Calculated properties

| Formula | Symmetry | Case | Functional | Lowest Γ-point phonon frequency excluding acoustic modes (imaginary reported as negative) [cm-1] |
|---|---|---|---|---|
| monoclinic Mo2 Nb5 V1 | C2 | uniaxial strain ε = -3% along [100] | PET-OMat-S (machine-learned potential) | 142.8 |
| orthorhombic Pd1 Sb2 | Pnnm | uniaxial strain ε = +2.4% along [010] | DFT-PBEsol | 68.44 |
| tetragonal Ca2 Li1 O1 Sb1 | P4/mmm | - | DFT-PBEsol | 115.0 |
| tetragonal Al1 Au2 In1 Te4 | I$\bar{4}$ | - | DFT-r2SCAN | 16.60 |